Calculations on the reaction CpH* → (Cp)* + H* on Sc/Si-terminated ScSi(010) (axes c < a < b) with r2SCAN+rVV10//rev-vdW-DF2 (remark: the same calculation in rev-vdW-DF2 missed its lab check) yield an activation barrier from the adsorbed reactant of 0.25 eV and an energy of the transition state relative to the gas-phase reactant of -1.24 eV.
Calculations on an I atom (in I3Ti; bonded to Ti, and to 2 Ru of the surface; one of 2 alike) of reacted TiI4 (split into I3Ti (on Al and Ru) and I (on Al and Ru)) on pristine RuAl (110) facet (adsorbed at a surface density of 1.00 × 10¹⁴ per cm²) with r2SCAN ΔSCF on r2SCAN+rVV10 geometries (remark: not checked against measurements; other products may be lower) yield a core-level I 3d5/2 binding-energy shift (relative to I bonded to Ti in gaseous titanium tetraiodide, after adding the adsorbate-free surface's work function) of -1.65 eV, an initial-state part of the I 3d5/2 shift (relative to I bonded to Ti in gaseous titanium tetraiodide, after adding the adsorbate-free surface's work function) of 0.55 eV and a final-state (screening) part of the I 3d5/2 shift (relative to I bonded to Ti in gaseous titanium tetraiodide, after adding the adsorbate-free surface's work function) of -2.20 eV.
Calculations on a Si atom (in ISi; bonded to I, and to 3 Cu of the surface) of reacted SiI4 (split into ISi (on Cu) and 3 × I (on Cu)) on clean Cu(111) (adsorbed at a surface density of 1.14 × 10¹⁴ per cm²) with RPBE ΔSCF on r2SCAN+rVV10 geometries (remark: its lab check passed, but had no case like this; other products may be lower) yield a core-level Si 2p3/2 binding energy (from the Fermi level, calibrated to one measured line) of 99.43 eV.
Calculations on the C-F pair (C(Si)–F(i)) in Si (silicon) (charge state -1, Cs symmetry, close to C2v) with RPBE at r2SCAN's lattice yield a mean distance from C to 2 Si neighbours (for the defect's C, 64-site cell, one k-point) of 1.983 Å and a bond length F-Si (the shortest at the defect, 64-site cell, one k-point) of 1.885 Å.
With HSE06 on r2SCAN+rVV10 geometries, we obtain for wurtzite ZnO (stress-free, uniform polarization reversal through the layered hexagonal structure) a computed band gap (at the transition state) of 2.8 eV.
Calculations on CH2CHCH on the Al-terminated (001) surface of θ-phase CuAl2 with RPBE//rev-vdW-DF2 (remark: the same calculation in rev-vdW-DF2 missed its lab check) yield a formation energy (against CH4(g) and H2(g)) of 3.38 eV.
With DFT (PBEsol), we obtain for the solute Mo on the (0001) surface of Ru [P63/mmc] (unreconstructed, with the A step (close-packed, with a square microfacet), on the vicinal (01-19) surface with terraces 10.5 Å wide on average, between A and B steps in turn, one Mo per 8.1 Å of step, with Mo in place of a step-edge Ru atom) (remark: converged only to about 0.04 eV) a change in the work function from the clean surface's of -0.04 eV.
With r2SCAN+rVV10, we obtain for the reaction MoF6 → MoF5* + F* at a full inhibitor layer of ethanol (bound by EtOH + OH* → C2H5O* + H2O; 5.4 per nm²) on a-Al2O3 with a surface OH coverage of 7.2 per nm² (1.11 nm² supercell) (remark: not checked against measurements; one patch of a glass that a learned potential made; the slab has a lower form) a transition-state energy (relative to the separated reactants) of 0.18 eV, an activation barrier (from the adsorbed state) of 0.93 eV, a shift of the transition-state energy by the inhibitor (inhibited less uninhibited surface, each at its best site) of 1.98 eV and a reaction energy (from the separated reactants to the adsorbed products) of -0.21 eV.